formula & case & functional & remark & specific surface energy (mean of both faces, relative to the crystal and free H2O at 0 K) [J/m^2] \\
\hline
freestanding (112)-oriented tetragonal Hf$_{0.5}$Zr$_{0.5}$O$_2$ (P42/nmc) thin film with a thickness of 8 cation layers & 2 H$_2$O adsorbed on each side of the slab per 37 Å² cell, Hf and Zr on alternating planes, indexed to a 3.6 × 3.6 × 5.2 Å bulk cell & PBEsol on r2SCAN+rVV10 geometries & the same calculation in r2SCAN+rVV10 missed its lab check; it may have no barrier to the lower form; only metastable & 0.2 \\